DFT results

Q: What does RPBE give for interstitial N at the prismatic ⟨a⟩ edge dislocation in cobalt (space group P6_3/mmc) (b = 1/3⟨11-20⟩, ξ ∥ [0001], gliding on (1-100), periodic images of the defect 8.2 Å apart along the line)?
A: The d_NN(N) at the dislocation core is 1.85 angstrom, the Löwdin charge on N at the dislocation core is -0.98 e, the m_Hirshfeld(N) at the dislocation core is 0.02 μ_B, the distance from the dislocation core center to the most stable site is 2.6 angstrom and the percentage excess in Voronoi volume at its preferred site in the pristine core is 8.2 %.

Task: estimate the DFT (r2SCAN) result for interstitial N at the perfect 60° dislocation in silicon (space group Fd-3m) (Burgers vector 1/2⟨110⟩, line along ⟨110⟩, glide plane (111), core structure: glide set, with a 5/7 ring and its core atoms paired along the line, one defect per 15.4 Å of line).
Answer: shortest bond length of N at the dislocation core in the 0 charge state 1.77 angstrom, Löwdin atomic charge of N at the dislocation core (defect charge state 0) -0.92 e, distance of the lowest-energy site from the dislocation core centre, charge state 0 2.9 angstrom and excess Voronoi volume, in the undecorated dislocation core, of the lowest-energy site for defect charge 0 2.2 %

Task: estimate the DFT (r2SCAN) result for N on C's site at the threading edge (a-type) dislocation in silicon carbide (space group P6_3mc) (4H stacking, [0001] line with b = 1/3⟨11-20⟩, glide on (1-100), lowest-energy reconstruction found for the core, single defect per 10.1 Å length of dislocation).
Answer: shortest bond length of N at the dislocation core in the -1 charge state 1.71 angstrom, Löwdin atomic charge of N at the dislocation core (defect charge state -1) -0.97 e, distance of the lowest-energy site from the dislocation core centre, charge state -1 2.1 angstrom and excess Voronoi volume, in the undecorated dislocation core, of the lowest-energy site for defect charge -1 17.8 %

Q: What does DFT-PBEsol give for interstitial N at the 1/2⟨111⟩ screw dislocation in tungsten (space group Im-3m) (b = 1/2⟨111⟩, line direction ⟨111⟩, defect spacing of 8.2 Å along the line)?
A: The d_NN(N) in the bulk is 1.92 angstrom and the Löwdin atomic charge on N (bulk) is -0.62 e.

Q: What does DFT (r2SCAN) give for N on C's site at the 30° Shockley partial in carbon (space group Fd-3m) (Burgers vector 1/6⟨112⟩, line along ⟨110⟩, glide plane (111), core structure: glide set, with its core atoms paired along the line, one defect per 10.1 Å of line)?
A: The distance between nitrogen and its closest atom in the bulk, charge +1 is 1.56 angstrom and the q_Löwdin(N), bulk, defect charge +1 is 0.00 e.